DFT results

Task: estimate the r2SCAN molecular dynamics result for one impact of a neutral 25 eV O atom on rearranged form of bare β-Si3N4(0001) (incident along the normal, on a line that passes 1.78 Å from N 0.8 Å below the top and 0.46 Å from Si 1.9 Å below the top, slab at 0 K, depths below the host's highest atom, negative above it) (remark: one trajectory, not a mean).
Answer: gain in potential energy (at 0.5 fs) -0.18 eV, gain in potential energy (at 4.1 fs) -0.38 eV, gain in potential energy (at 7.7 fs) -0.37 eV, gain in potential energy (at 11.3 fs) -0.12 eV, gain in potential energy (at 15.6 fs) 15.09 eV and gain in potential energy (at 16.2 fs) 16.22 eV

Task: estimate the r2SCAN molecular dynamics result for the recoil ejection of GeBr from the surface of pristine Ge(100) in the p(2×2) buckled-dimer reconstruction after an uptake of 0.8 HBr nm⁻² (COM kick to GeBr along the outward normal, E_recoil = 7.327 eV, 3 Ge-Ge bonds to slab, group's Ge at depth 2.23 Å from topmost atom, A_cell = 1.28 nm², T = 0 K, one run).
Answer: gain in potential energy (at 181.19 fs) 5.50 eV, gain in potential energy (at 225.19 fs) 5.56 eV and gain in potential energy (at 275.79 fs) 5.70 eV

Q: What does r2SCAN molecular dynamics give for one impact of a neutral 15 eV Ar atom on reconstructed variant of F-bearing amorphous Al₂O₃ (θ = 0°, impact point 0.1 Å from the topmost atom, F, trajectory 0.07 Å from F sitting 1.3 Å above the top and 0.98 Å from top-level Al, T = 0 K, depth measured downward from the host's top atom, negative above it) (remark: the total energy wasn't well conserved; one trajectory, not a mean; a learned potential made the glass)?
A: The gain in potential energy (at 105.2 fs) is 8.97 eV, the gain in potential energy (at 147.1 fs) is 7.39 eV, the gain in potential energy (at 188.8 fs) is 7.96 eV, the gain in potential energy (at 229.9 fs) is 6.96 eV, the gain in potential energy (at 313.9 fs) is 5.41 eV and the gain in potential energy (at 355.9 fs) is 5.16 eV.

Task: estimate the r2SCAN molecular dynamics result for the recoil ejection of SiF2 from the surface of α-cristobalite SiO2(101) with 4.9 F per nm², then modified (O replaced by 2 F: 0.6 per nm²) (17.87 eV center-of-mass recoil of SiF₂ along the outward normal, with its Si atom 1.00 Å below the highest atom and 2 Si-O bonds to the substrate, cell area 1.63 nm², T = 0 K, one trajectory).
Answer: gain in potential energy (at 7.52 fs) 2.56 eV, gain in potential energy (at 15.42 fs) 5.81 eV, gain in potential energy (at 26.15 fs) 9.27 eV, gain in potential energy (at 43.38 fs) 12.26 eV and gain in potential energy (at 78.43 fs) 14.01 eV